| crystal | space group | functional | SOC-induced valence-band spin splitting [meV] | α (VB spin splitting) [eV Å] | conduction band spin-splitting energy [meV] |
|---|---|---|---|---|---|
| trigonal AcBeGeH | P3m1, #156 | r²SCAN + spin-orbit coupling | 2 | 0.12 | 120 |